Simulation summary

DFT-r2SCAN predicts that MgGa2SnN4 (I-42m) has a magnetization M of 0.0 μB per atom.